DFT results

r2SCAN gives nitrogen incorporated on the oxygen sublattice complexed with phosphorus incorporated on the silicon sublattice in α-quartz silica (space group P3221) (charge 0, C1 symmetry, atom: the defect's P, with 1 N and 3 O as neighbours) an on-site IFC along the stiffest principal axis (rest of the lattice fixed) of 79.6 eV/Å², a second-largest eigenvalue of the single-atom Hessian (all other atoms frozen) of 52.8 eV/Å² and a smallest eigenvalue of the on-site force-constant matrix with all other atoms held fixed of 48.4 eV/Å².

r2SCAN gives N on O's site next to interstitial H in bixbyite In2O3 (space group Ia-3) (charge 0, C1 symmetry, atom: the defect's N, with 1 H and 4 In as neighbours) an on-site IFC along the stiffest principal axis (rest of the lattice fixed) of 43.0 eV/Å², a second-largest eigenvalue of the single-atom Hessian (all other atoms frozen) of 16.7 eV/Å² and a smallest eigenvalue of the on-site force-constant matrix with all other atoms held fixed of 9.94 eV/Å².